We ran GAM on CdHg3S2TeSe [Imm2] (100% unlike-species pairs, Imm2 ordering) (remark: doubtful: it includes the strain energy of another functional's geometry) and found that its energy relative to the ordered Amm2 structure is -8.152 meV atom⁻¹.

We ran TM on iron iridium manganese silicide (Fe4IrMnSi2) [P-4m2] and found that its magnetization M is 1.20 μ_B/atom.

We ran r2SCAN meta-GGA on YIrIn intermetallic [C2/m] (same cell size and shape as YCoIn) and found that its mean NN distance is 2.646 angstrom and its mean distance d_avg of the 9 nearest atoms from the Ir site is 2.755 angstrom.

We ran r2SCAN meta-GGA on cadmium bromide (CdBr3) [C2] (remark: doubtful: it relaxed to a cell whose proportions differ from the given one's by over 8%) and found that its bulk modulus is 6 GPa.